First-principles data

amorphous In-Ga-Zn-O (In:Ga:Zn = 3:2:1), In atom (with a share of the trapped electrons; neighbours O at 2.15, 2.23, 2.24, 2.26 and 2.61 Å; nearest metal In at 3.12 Å; 4.34 Å from the defect) at interstitial H (charge -1; as a hydroxyl; nearest metals Ga at 2.5 Å, In at 2.6 Å, Zn at 2.6 Å, Zn at 3.0 Å and In at 3.1 Å) by LAK ΔSCF on r²SCAN geometries (remark: not checked against measurements; a learned potential made the glass; it may ionize in a larger cell; metals trap two of the electrons, and in HSE06 such forms are almost never as stable as charge +1; includes a lasting rearrangement of the glass; without the cell's charged background, about 0.2 eV higher per unit of positive charge) -> core-level In 3d binding-energy shift (relative to its element's mean in the defect-free film) -0.33 eV